Simulation summary

1. Ge2H12Ga2N2 [P2_1/c, No. 14]: r2SCAN+rVV10 average distance from the Ga site to its 2 nearest neighbors 1.562 angstrom